DFT results

According to r²SCAN, tetragonal zinc(II) sulfate (ZnSO4) (space group No. 82) has a ΔEf of -1.55 eV/atom. Measurements on ZnSO4 (orthorhombic, Pnma) find a formation enthalpy of -982.8 kJ/mol (298 K).

At the PBE level, tetragonal Ta8GeTe2 (space group No. 139) shows a ΔEf of -0.18 eV/atom.

At the r²SCAN+rVV10 level, hexagonal Li2TaNbSe4 (space group No. 187) shows a ΔEf of -1.17 eV/atom.

According to r²SCAN+rVV10, monoclinic PbYCl5 (space group No. 9) has a ΔEf of -2.15 eV/atom.

According to PBEsol, rhombohedral ScBeCF (space group No. 166) has a ΔEf of -1.67 eV/atom.

At the r²SCAN level, tetragonal Ba2ZnBr4F2 (space group No. 115) shows a ΔEf of -2.59 eV/atom.

According to r²SCAN, monoclinic PbAc2MgO6 (space group No. 14) has a ΔEf of -2.77 eV/atom.

At the r²SCAN+rVV10 level, tetragonal MnFe3Se4 (space group No. 121) shows a ΔEf of -0.41 eV/atom.

At the r²SCAN level, tetragonal AcTh2P2 (space group No. 141) shows a ΔEf of -1.22 eV/atom.

At the r²SCAN+rVV10 level, orthorhombic CsCuThTe3 (space group No. 62) (spin polarization neglected) shows a ΔEf of -1.10 eV/atom.

According to PBE, CoCrO4 (space group I-4) has a ΔEf of -1.47 eV/atom.

According to r²SCAN, tetragonal V2BeB2 (space group No. 127) has a ΔEf of -0.60 eV/atom.

According to r²SCAN, tetragonal Cs3NiO4 (space group No. 121) has a ΔEf of -1.11 eV/atom.

According to r²SCAN, TmHf3Ni4 (space group Pm) has a ΔEf of -0.48 eV/atom.

According to PBE, tetragonal LaIrGe3 (space group No. 107) has a ΔEf of -0.72 eV/atom.

At the r²SCAN level, monoclinic PIN (Pb2InNbO6) (space group No. 14) shows a ΔEf of -2.01 eV/atom.

At the r²SCAN level, cubic double perovskite Rb2KBiF6 shows a ΔEf of -2.80 eV/atom.

According to r²SCAN+U, orthorhombic Ca5Mn3O8 (space group No. 22) has a ΔEf of -2.77 eV/atom.

At the r²SCAN+rVV10 level, FeBrCl (space group P2/m) shows a ΔEf of -0.92 eV/atom.

At the r²SCAN level, tetragonal ZrTi2Ga4 (space group No. 139) shows a ΔEf of -0.58 eV/atom.

At the PBE level, tetragonal V5MoSi2 (space group No. 132) shows a ΔEf of -0.46 eV/atom.

At the PBE level, monoclinic NaCoAsO4 (space group No. 4) shows a ΔEf of -1.28 eV/atom.

At the HSE06+D3 level, orthorhombic La4O4Se3 (space group No. 38) shows a ΔEf of -3.09 eV/atom.

According to PBE, trigonal Li2EuTe2 (space group No. 164) has a ΔEf of -1.30 eV/atom.

At the r²SCAN+rVV10 level, orthorhombic Sr2OIF (space group No. 67) shows a ΔEf of -3.11 eV/atom.

According to r²SCAN, RbHg2 (space group Imma) has a ΔEf of -0.29 eV/atom.

According to HSE06, hexagonal BaCuAs (space group No. 194) has a ΔEf of -0.91 eV/atom.

According to r²SCAN, tetragonal MnRhPt2 (space group No. 123) has a ΔEf of -0.44 eV/atom.

According to r²SCAN+rVV10, tetragonal lithium zinc chloride (Li2ZnCl4) (space group No. 121) has a ΔEf of -1.81 eV/atom.

At the r²SCAN level, tetragonal Nb2VAl (space group No. 131) (spin polarization neglected) shows a ΔEf of -0.15 eV/atom.

At the r²SCAN level, monoclinic VMo2S4 (space group No. 12) shows a ΔEf of -0.98 eV/atom.

At the PBE level, tetragonal Sr3CrO5 (space group No. 140) shows a ΔEf of -2.54 eV/atom.